Ta2Nb4Mo5W (Cm) was studied in hybrid DFT (HSE06), where its formation energy equals -0.08 eV/atom.
PbSnSi2O8 (Cmm2) was studied in DFT (LDA), where its volume equals 10.2 Å³/atom.
CdO (Pm-3n) was studied in DFT (LDA), where its shear modulus (Hill average) equals 12.54 GPa, its Young's modulus (Hill average) equals 36.03 GPa, its elastic constant C11 equals 128.3 GPa, its elastic constant C12 equals 77.50 GPa and its elastic constant C44 equals 7.49 GPa.
Within GFN1-xTB (tight binding), SnSiGe2 (P3m1) is found to have a volume of 25.5 Å³/atom.
AgCsO2 (C2/c) was studied in TM, where its calculated band gap equals 1.37 eV.
Within DFT (LDA), Al2GaP3 (Imm2) is found to have a volume of 19.9 Å³/atom.
CuSr2O2I (R-3m) was studied in HSE06+BSE, where its binding energy of the lowest direct exciton equals 1.433 eV, its energy of the lowest bright exciton equals 2.981 eV and its refractive index at 589 nm with excitons equals 2.058.
Within BLYP, AgCa2 (I4/mmm) (remark: without LO-TO splitting) is found to have a highest zone-center phonon of 163 cm-1.
SnZnP2 (R3m) (on the lattice of ZnSnAs2) was studied in DFT (r2SCAN), where its calculated band gap equals 0.00 eV. In experiments on unstrained SnZnP2 (chalcopyrite, I-42d), the band gap is 1.45 eV.
GaInO3 (Cmc2_1) (+0.75% uniaxial strain along [100]) was studied in HSE06+D3(BJ) (remark: without LO-TO splitting), where its highest zone-center phonon equals 738 cm-1.
Within DFT (r2SCAN), Al2TaHf3 (P-3m1) is found to have a density of states within about 0.4 eV of the Fermi level of 0.738 states/eV per atom and a highest zone-centre vibration of the computed cell of 318.1 cm⁻¹.
InNbMg2 (P4/mmm) was studied in DFT (LDA), where its density of states within about 0.2 eV of the Fermi level equals 0.382 states/eV per atom and its mean Fermi velocity equals 4.465 10⁵ m/s.
Ga4SbP3 (P-43m) was studied in PET-MAD-S 1.6 (machine-learned potential), where its volume equals 22.2 Å³/atom.
OsSrLi2O6 (Fm-3m) was studied in hybrid DFT (HSE06), where its calculated smallest direct gap equals 1.935 eV.
HHgOF (Pnma) was studied in SevenNet-l3i5 (machine-learned potential), where its lowest optical phonon at the zone centre (negative if imaginary) equals -39.14 cm⁻¹.
Within SevenNet-l3i5 (machine-learned potential), CaIr3B (Pm-3m) is found to have a formation energy of -0.29 eV/atom.
Mg3CaSe4 (Cm) (at 2 GPa) was studied in DFT-PBEsol, where its static dielectric constant equals 10.4.
MgAg2GeSe2Te2 (C2) was studied in hybrid DFT (HSE06), where its calculated band gap equals 1.00 eV.
Within rSCAN, Al3CuSc2 (R-3m) is found to have a density of states within about 0.2 eV of the Fermi level of 0.698 states/eV per atom.
Within DFT (r2SCAN), Na3TeO4Cl (P-43m) is found to have a volume of 17.7 Å³/atom.
Within r2SCAN+D3(BJ), PbBrI (R-3m) (-1% biaxial strain in the (0001) plane) is found to have an energy relative to the unstrained cell of 0.700 meV/atom and a mean in-plane stress, positive in tension of -0.289 GPa.
Hg3S2Se (Pmn2_1) was studied in hybrid DFT (HSE06) (remark: doubtful: the cells may be in different spin or electronic states, so their differences needn't come from the stated change), where its calculated band gap equals 0.00 eV.
Ga4PAsSb2 (R3m) (at 3 GPa) was studied in DFT (r2SCAN), where its lowest optical phonon at the zone centre (negative if imaginary) equals 40.39 cm⁻¹.
TiTaPtAl5 (P4/mmm) was studied in optB88-vdW, where its density of states within about 0.2 eV of the Fermi level equals 0.759 states/eV per atom.
NiIr4Si2 (R-3m) (+3% biaxial strain in the (0001) plane) was studied in DFT (r2SCAN), where its density of states within about 0.2 eV of the Fermi level equals 0.599 states/eV per atom, its energy relative to the unstrained cell equals 35.88 meV/atom and its mean in-plane stress, positive in tension equals 13.52 GPa.
Ta3TiC2P2 (P3m1) (on the lattice of TiV3C2P2) was studied in DFT (r2SCAN), where its mean distance to the nearest neighbour equals 2.176 Å and its mean distance from the Ta site to its 3 nearest neighbours equals 2.124 Å.
ZnCuAgGeTe4 (I-4) (-0.75% biaxial strain in the (001) plane) was studied in hybrid DFT (HSE06), where its energy relative to the unstrained cell equals 0.636 meV/atom and its mean in-plane stress, positive in tension equals -0.462 GPa.
Hg4PbS4Se (R3m) (on the lattice of CdHg4S4Se) was studied in PET-OMAD-S (machine-learned potential) (remark: without LO-TO splitting), where its highest zone-center phonon equals 279 cm-1.
Within hybrid DFT (HSE06), Al3InBAs5 (R3m) is found to have a calculated smallest direct gap of 0.262 eV.
Within DFT (LDA), AuK2P (Cmcm) is found to have a calculated smallest direct gap of 0.759 eV.
Within DFT (r2SCAN), Pb5Sn3 (P-43m) is found to have a volume of 39.5 Å³/atom.
Ag2IrRuLa4 (Pm) was studied in PET-OMat-S (machine-learned potential), where its formation energy equals -0.44 eV/atom.